Relaxed structures from a DFT study of TaAl3 (I4/mmm); D022 structure, under a constant hydrostatic pressure of 4 GPa, in tension along [001]

They can include metastable forms, forms that only their symmetry keeps from distorting, and reference structures, such as a clean host or a free molecule. Many lattices were held, and may come from another functional.

The crystal (TaAl3), relaxed in r2SCAN with its tensile strain held at 1% and its other strains free, under a hydrostatic pressure of 4 GPa:
{"group": "I4/mmm", "cell": {"a": 3.793, "c": 8.503}, "sites": [["Al", "2b", 0, 0, 0.5], ["Al", "4d", 0, 0.5, 0.25], ["Ta", "2a", 0, 0, 0]]}

The crystal (TaAl3), relaxed in r2SCAN with its tensile strain held at 2.5% and its other strains free, under a hydrostatic pressure of 4 GPa:
{"group": "I4/mmm", "cell": {"a": 3.785, "c": 8.629}, "sites": [["Al", "2b", 0, 0, 0.5], ["Al", "4d", 0, 0.5, 0.25], ["Ta", "2a", 0, 0, 0]]}

The crystal (TaAl3), relaxed in r2SCAN with its tensile strain held at 5% and its other strains free, under a hydrostatic pressure of 4 GPa:
{"group": "I4/mmm", "cell": {"a": 3.773, "c": 8.84}, "sites": [["Al", "2b", 0, 0, 0.5], ["Al", "4d", 0, 0.5, 0.25], ["Ta", "2a", 0, 0, 0]]}

The crystal (TaAl3), relaxed in r2SCAN with its tensile strain held at 7.5% and its other strains free, under a hydrostatic pressure of 4 GPa:
{"group": "I4/mmm", "cell": {"a": 3.763, "c": 9.05}, "sites": [["Al", "2b", 0, 0, 0.5], ["Al", "4d", 0, 0.5, 0.25], ["Ta", "2a", 0, 0, 0]]}

The crystal (TaAl3), relaxed in r2SCAN with its tensile strain held at 10% and its other strains free, under a hydrostatic pressure of 4 GPa:
{"group": "I4/mmm", "cell": {"a": 3.755, "c": 9.26}, "sites": [["Al", "2b", 0, 0, 0.5], ["Al", "4d", 0, 0.5, 0.25], ["Ta", "2a", 0, 0, 0]]}

The crystal (TaAl3), relaxed in r2SCAN with its tensile strain held at 12.5% and its other strains free, under a hydrostatic pressure of 4 GPa:
{"group": "I4/mmm", "cell": {"a": 3.749, "c": 9.471}, "sites": [["Al", "2b", 0, 0, 0.5], ["Al", "4d", 0, 0.5, 0.25], ["Ta", "2a", 0, 0, 0]]}

The crystal (TaAl3), relaxed in r2SCAN with its tensile strain held at 15% and its other strains free, under a hydrostatic pressure of 4 GPa:
{"group": "I4/mmm", "cell": {"a": 3.742, "c": 9.681}, "sites": [["Al", "2b", 0, 0, 0.5], ["Al", "4d", 0, 0.5, 0.25], ["Ta", "2a", 0, 0, 0]]}

The crystal (TaAl3), relaxed in r2SCAN with its tensile strain held at 17.5% and its other strains free, under a hydrostatic pressure of 4 GPa:
{"group": "I4/mmm", "cell": {"a": 3.736, "c": 9.892}, "sites": [["Al", "2b", 0, 0, 0.5], ["Al", "4d", 0, 0.5, 0.25], ["Ta", "2a", 0, 0, 0]]}

The crystal (TaAl3), relaxed in r2SCAN with its tensile strain held at 20% and its other strains free, under a hydrostatic pressure of 4 GPa:
{"group": "I4/mmm", "cell": {"a": 3.73, "c": 10.102}, "sites": [["Al", "2b", 0, 0, 0.5], ["Al", "4d", 0, 0.5, 0.25], ["Ta", "2a", 0, 0, 0]]}

The crystal (TaAl3), relaxed in r2SCAN with its tensile strain held at 22.5% and its other strains free, under a hydrostatic pressure of 4 GPa:
{"group": "I4/mmm", "cell": {"a": 3.725, "c": 10.313}, "sites": [["Al", "2b", 0, 0, 0.5], ["Al", "4d", 0, 0.5, 0.25], ["Ta", "2a", 0, 0, 0]]}

The crystal (TaAl3), relaxed in r2SCAN with its tensile strain held at 27.5% and its other strains free, under a hydrostatic pressure of 4 GPa:
{"group": "I4/mmm", "cell": {"a": 3.716, "c": 10.734}, "sites": [["Al", "2b", 0, 0, 0.5], ["Al", "4d", 0, 0.5, 0.25], ["Ta", "2a", 0, 0, 0]]}

The crystal (TaAl3), relaxed in r2SCAN with its tensile strain held at 30% and its other strains free, under a hydrostatic pressure of 4 GPa:
{"group": "I4/mmm", "cell": {"a": 3.712, "c": 10.944}, "sites": [["Al", "2b", 0, 0, 0.5], ["Al", "4d", 0, 0.5, 0.25], ["Ta", "2a", 0, 0, 0]]}

The crystal (TaAl3), relaxed in r2SCAN with its tensile strain held at 32.5% and its other strains free, under a hydrostatic pressure of 4 GPa:
{"group": "I4/mmm", "cell": {"a": 3.708, "c": 11.155}, "sites": [["Al", "2b", 0, 0, 0.5], ["Al", "4d", 0, 0.5, 0.25], ["Ta", "2a", 0, 0, 0]]}

The crystal (TaAl3), relaxed in r2SCAN with its tensile strain held at 25% and its other strains free, under a hydrostatic pressure of 4 GPa:
{"group": "I4/mmm", "cell": {"a": 3.72, "c": 10.523}, "sites": [["Al", "2b", 0, 0, 0.5], ["Al", "4d", 0, 0.5, 0.25], ["Ta", "2a", 0, 0, 0]]}

The crystal (TaAl3), relaxed in PBEsol with its tensile strain held at 1% and its other strains free, under a hydrostatic pressure of 4 GPa:
{"group": "I4/mmm", "cell": {"a": 3.79, "c": 8.508}, "sites": [["Al", "2b", 0, 0, 0.5], ["Al", "4d", 0, 0.5, 0.25], ["Ta", "2a", 0, 0, 0]]}

The crystal (TaAl3), relaxed in PBEsol with its tensile strain held at 2.5% and its other strains free, under a hydrostatic pressure of 4 GPa:
{"group": "I4/mmm", "cell": {"a": 3.781, "c": 8.635}, "sites": [["Al", "2b", 0, 0, 0.5], ["Al", "4d", 0, 0.5, 0.25], ["Ta", "2a", 0, 0, 0]]}

The crystal (TaAl3), relaxed in PBEsol with its tensile strain held at 5% and its other strains free, under a hydrostatic pressure of 4 GPa:
{"group": "I4/mmm", "cell": {"a": 3.769, "c": 8.845}, "sites": [["Al", "2b", 0, 0, 0.5], ["Al", "4d", 0, 0.5, 0.25], ["Ta", "2a", 0, 0, 0]]}

The crystal (TaAl3), relaxed in PBEsol with its tensile strain held at 7.5% and its other strains free, under a hydrostatic pressure of 4 GPa:
{"group": "I4/mmm", "cell": {"a": 3.76, "c": 9.056}, "sites": [["Al", "2b", 0, 0, 0.5], ["Al", "4d", 0, 0.5, 0.25], ["Ta", "2a", 0, 0, 0]]}

The crystal (TaAl3), relaxed in PBEsol with its tensile strain held at 10% and its other strains free, under a hydrostatic pressure of 4 GPa:
{"group": "I4/mmm", "cell": {"a": 3.752, "c": 9.267}, "sites": [["Al", "2b", 0, 0, 0.5], ["Al", "4d", 0, 0.5, 0.25], ["Ta", "2a", 0, 0, 0]]}

The crystal (TaAl3), relaxed in PBEsol with its tensile strain held at 12.5% and its other strains free, under a hydrostatic pressure of 4 GPa:
{"group": "I4/mmm", "cell": {"a": 3.745, "c": 9.477}, "sites": [["Al", "2b", 0, 0, 0.5], ["Al", "4d", 0, 0.5, 0.25], ["Ta", "2a", 0, 0, 0]]}

The crystal (TaAl3), relaxed in PBEsol with its tensile strain held at 15% and its other strains free, under a hydrostatic pressure of 4 GPa:
{"group": "I4/mmm", "cell": {"a": 3.738, "c": 9.688}, "sites": [["Al", "2b", 0, 0, 0.5], ["Al", "4d", 0, 0.5, 0.25], ["Ta", "2a", 0, 0, 0]]}

The crystal (TaAl3), relaxed in PBEsol with its tensile strain held at 17.5% and its other strains free, under a hydrostatic pressure of 4 GPa:
{"group": "I4/mmm", "cell": {"a": 3.732, "c": 9.898}, "sites": [["Al", "2b", 0, 0, 0.5], ["Al", "4d", 0, 0.5, 0.25], ["Ta", "2a", 0, 0, 0]]}

The crystal (TaAl3), relaxed in PBEsol with its tensile strain held at 20% and its other strains free, under a hydrostatic pressure of 4 GPa:
{"group": "I4/mmm", "cell": {"a": 3.727, "c": 10.109}, "sites": [["Al", "2b", 0, 0, 0.5], ["Al", "4d", 0, 0.5, 0.25], ["Ta", "2a", 0, 0, 0]]}

The crystal (TaAl3), relaxed in PBEsol with its tensile strain held at 22.5% and its other strains free, under a hydrostatic pressure of 4 GPa:
{"group": "I4/mmm", "cell": {"a": 3.721, "c": 10.32}, "sites": [["Al", "2b", 0, 0, 0.5], ["Al", "4d", 0, 0.5, 0.25], ["Ta", "2a", 0, 0, 0]]}

The crystal (TaAl3), relaxed in PBEsol with its tensile strain held at 30% and its other strains free, under a hydrostatic pressure of 4 GPa:
{"group": "I4/mmm", "cell": {"a": 3.709, "c": 10.951}, "sites": [["Al", "2b", 0, 0, 0.5], ["Al", "4d", 0, 0.5, 0.25], ["Ta", "2a", 0, 0, 0]]}

The crystal (TaAl3), relaxed in PBEsol with its tensile strain held at 32.5% and its other strains free, under a hydrostatic pressure of 4 GPa:
{"group": "I4/mmm", "cell": {"a": 3.705, "c": 11.162}, "sites": [["Al", "2b", 0, 0, 0.5], ["Al", "4d", 0, 0.5, 0.25], ["Ta", "2a", 0, 0, 0]]}

The crystal (TaAl3), relaxed in PBEsol with its tensile strain held at 27.5% and its other strains free, under a hydrostatic pressure of 4 GPa:
{"group": "I4/mmm", "cell": {"a": 3.713, "c": 10.741}, "sites": [["Al", "2b", 0, 0, 0.5], ["Al", "4d", 0, 0.5, 0.25], ["Ta", "2a", 0, 0, 0]]}

The crystal (TaAl3), relaxed in PBEsol with its tensile strain held at 25% and its other strains free, under a hydrostatic pressure of 4 GPa:
{"group": "I4/mmm", "cell": {"a": 3.717, "c": 10.53}, "sites": [["Al", "2b", 0, 0, 0.5], ["Al", "4d", 0, 0.5, 0.25], ["Ta", "2a", 0, 0, 0]]}

The crystal (TaAl3), relaxed in RPBE with its tensile strain held at 1% and its other strains free, under a hydrostatic pressure of 4 GPa:
{"group": "I4/mmm", "cell": {"a": 3.838, "c": 8.608}, "sites": [["Al", "2b", 0, 0, 0.5], ["Al", "4d", 0, 0.5, 0.25], ["Ta", "2a", 0, 0, 0]]}

The crystal (TaAl3), relaxed in RPBE with its tensile strain held at 2.5% and its other strains free, under a hydrostatic pressure of 4 GPa:
{"group": "I4/mmm", "cell": {"a": 3.829, "c": 8.736}, "sites": [["Al", "2b", 0, 0, 0.5], ["Al", "4d", 0, 0.5, 0.25], ["Ta", "2a", 0, 0, 0]]}

The crystal (TaAl3), relaxed in RPBE with its tensile strain held at 5% and its other strains free, under a hydrostatic pressure of 4 GPa:
{"group": "I4/mmm", "cell": {"a": 3.817, "c": 8.949}, "sites": [["Al", "2b", 0, 0, 0.5], ["Al", "4d", 0, 0.5, 0.25], ["Ta", "2a", 0, 0, 0]]}

The crystal (TaAl3), relaxed in RPBE with its tensile strain held at 7.5% and its other strains free, under a hydrostatic pressure of 4 GPa:
{"group": "I4/mmm", "cell": {"a": 3.807, "c": 9.162}, "sites": [["Al", "2b", 0, 0, 0.5], ["Al", "4d", 0, 0.5, 0.25], ["Ta", "2a", 0, 0, 0]]}

The crystal (TaAl3), relaxed in RPBE with its tensile strain held at 10% and its other strains free, under a hydrostatic pressure of 4 GPa:
{"group": "I4/mmm", "cell": {"a": 3.799, "c": 9.375}, "sites": [["Al", "2b", 0, 0, 0.5], ["Al", "4d", 0, 0.5, 0.25], ["Ta", "2a", 0, 0, 0]]}

The crystal (TaAl3), relaxed in RPBE with its tensile strain held at 12.5% and its other strains free, under a hydrostatic pressure of 4 GPa:
{"group": "I4/mmm", "cell": {"a": 3.792, "c": 9.588}, "sites": [["Al", "2b", 0, 0, 0.5], ["Al", "4d", 0, 0.5, 0.25], ["Ta", "2a", 0, 0, 0]]}

The crystal (TaAl3), relaxed in RPBE with its tensile strain held at 15% and its other strains free, under a hydrostatic pressure of 4 GPa:
{"group": "I4/mmm", "cell": {"a": 3.786, "c": 9.801}, "sites": [["Al", "2b", 0, 0, 0.5], ["Al", "4d", 0, 0.5, 0.25], ["Ta", "2a", 0, 0, 0]]}

The crystal (TaAl3), relaxed in RPBE with its tensile strain held at 17.5% and its other strains free, under a hydrostatic pressure of 4 GPa:
{"group": "I4/mmm", "cell": {"a": 3.779, "c": 10.014}, "sites": [["Al", "2b", 0, 0, 0.5], ["Al", "4d", 0, 0.5, 0.25], ["Ta", "2a", 0, 0, 0]]}

The crystal (TaAl3), relaxed in RPBE with its tensile strain held at 20% and its other strains free, under a hydrostatic pressure of 4 GPa:
{"group": "I4/mmm", "cell": {"a": 3.774, "c": 10.227}, "sites": [["Al", "2b", 0, 0, 0.5], ["Al", "4d", 0, 0.5, 0.25], ["Ta", "2a", 0, 0, 0]]}

The crystal (TaAl3), relaxed in RPBE with its tensile strain held at 22.5% and its other strains free, under a hydrostatic pressure of 4 GPa:
{"group": "I4/mmm", "cell": {"a": 3.768, "c": 10.44}, "sites": [["Al", "2b", 0, 0, 0.5], ["Al", "4d", 0, 0.5, 0.25], ["Ta", "2a", 0, 0, 0]]}

The crystal (TaAl3), relaxed in RPBE with its tensile strain held at 27.5% and its other strains free, under a hydrostatic pressure of 4 GPa:
{"group": "I4/mmm", "cell": {"a": 3.759, "c": 10.866}, "sites": [["Al", "2b", 0, 0, 0.5], ["Al", "4d", 0, 0.5, 0.25], ["Ta", "2a", 0, 0, 0]]}

The crystal (TaAl3), relaxed in RPBE with its tensile strain held at 30% and its other strains free, under a hydrostatic pressure of 4 GPa:
{"group": "I4/mmm", "cell": {"a": 3.754, "c": 11.079}, "sites": [["Al", "2b", 0, 0, 0.5], ["Al", "4d", 0, 0.5, 0.25], ["Ta", "2a", 0, 0, 0]]}

The crystal (TaAl3), relaxed in RPBE with its tensile strain held at 32.5% and its other strains free, under a hydrostatic pressure of 4 GPa:
{"group": "I4/mmm", "cell": {"a": 3.751, "c": 11.292}, "sites": [["Al", "2b", 0, 0, 0.5], ["Al", "4d", 0, 0.5, 0.25], ["Ta", "2a", 0, 0, 0]]}

The crystal (TaAl3), relaxed in RPBE with its tensile strain held at 25% and its other strains free, under a hydrostatic pressure of 4 GPa:
{"group": "I4/mmm", "cell": {"a": 3.763, "c": 10.653}, "sites": [["Al", "2b", 0, 0, 0.5], ["Al", "4d", 0, 0.5, 0.25], ["Ta", "2a", 0, 0, 0]]}
